With HSE, we obtain for orthorhombic DyGaPt (space group Pnma) a calculated VBM–CBM gap of 0.0 eV.

Calculations on the (11-20) surface of Cs2PbF6 (space group P-3m1) (12.8 Å film) with GAM (remark: doubtful: it includes the strain energy of another functional's geometry) yield a surface energy per unit area of 0.3 J m⁻².

With GGA-PBEsol, we obtain for tetragonal CoMn₂Ni (space group I-4m2) (remark: doubtful) a unit-cell edge length a of 3.481 angstrom and a lattice parameter c of 7.071 angstrom.

Calculations on the (001) surface of Mn2Pt6Ni (space group Fmmm) (17.4 Å film) with GGA-PBEsol (remark: not the ground state) yield a D(E) averaged from about 0.2 eV below to about 0.2 eV above E_F of 1.032 states/eV per atom, a degree of spin polarisation around E_F of 36.29 % and a maximum atom-resolved spin moment of 3.854 Bohr magnetons.

Calculations on a neutral Y-on-Fe antisite (site 2 of 2) in YFe6Ga6 (space group Immm) (26-atom cell) with HSE yield a D(E) averaged from about 0.4 eV below to about 0.4 eV above E_F of 0.349 states/eV per atom, a degree of spin polarisation around E_F of -20.98 %, a total spin magnetic moment of the cell of 26.09 Bohr magnetons and a maximum atom-resolved spin moment of 2.918 Bohr magnetons.

With BEEF-vdW, we obtain for the (001) monoclinic AlAu₃Pd surface (space group C2/m) (slab thickness = 18.4 Å) (remark: doubtful: it includes the strain energy of another functional's geometry) a surface energy per unit area of 1.1 J m⁻².

With HSE, we obtain for the (010) orthorhombic N₂TiV₂W surface (space group Imm2) (slab thickness = 8.4 Å) a calculated VBM–CBM gap of 0.0 eV.

With r²SCAN, we obtain for the (101) tetragonal Co₃TaTi₂ surface (space group P4/mmm) (slab thickness = 11.0 Å) a work function φ of 4.0 eV.

Calculations on the (11-20) rhombohedral As₄Ga₄SZn surface (space group R3m) (slab thickness = 6.0 Å) with GGA-PBEsol yield an IP of 5.1 eV.

With HSE, we obtain for the (110) surface of ScTi4Ir5 (space group P4/mmm) (4.2 Å film) a D(E) averaged from about 0.2 eV below to about 0.2 eV above E_F of 0.561 states/eV per atom.

With SCAN+rVV10, we obtain for the (001) surface of Ga2Al5N7 (space group C2/m) (12.8 Å film) an IP of 5.5 eV.

Calculations on trigonal Nb₂Ru (space group P-3m1) with vdW-DF2 yield a calculated VBM–CBM gap of 0.0 eV.